First-principles data

compound	symmetry	case	theory	remark	result	measured
Ba2Al7Ge	P-4m2	Pb substituting for Al (site 3 of 5), 1 in 28	DFT-HSE06	-	substitution energy 0.24 eV	-
Zr4CoPt	P4/mcc	-	DFT-r2SCAN	-	lattice constant a 6.484 Å; c lattice constant 5.507 Å; crystallographic density Dx 8.879 g/cm^3; average nearest-neighbor distance 2.710 Å; shortest interatomic distance d_min 2.701 Å	-
ordered Ga0.8Al0.2N	Imm2	substitutional B on the Ga site (BGa) (site 2 of 2), dopant: B, 25%	HISS	-	calculated width of the largest electronic gap close to EF 4.979 eV; calculated energy gap between occupied and unoccupied states 4.979 eV	Ga0.8Al0.2N (alloy, P63mc): optical gap 3.88 eV (film, 298 K, n-type, on sapphire, transmission cut-off near 320 nm, optical transmission)
Ag2MnCr2S6	C2/m	(010) facet, 5.1 Å thick	HISS	-	largest local magnetic moment (spin contribution) 3.753 μB	-
Ag2Cd4Tl2S7Cl	P1	pair in the middle configuration	DFT-r2SCAN	-	energy change ΔE on forming the pair from isolated defects -1.138 eV	-
Ti5Pt3	P6_3/mcm	neutral Pt antisite on the Ti site (PtTi) (15-fold site), titanium-rich, 32 atoms/cell	DFT-r2SCAN	-	formation energy 2.28 eV	-
HfZr2MoC4	R3m	(11-20) facet, 6.5 Å thick	r²SCAN+SOC	doubtful: it includes the strain energy of another functional's geometry	specific surface energy 3.08 J/m²	-
AgVF6	C2/m	(100) facet, 7.8 Å thick	HSEsol+SOC	-	calculated lowest direct band-gap energy E_dir 2.271 eV	-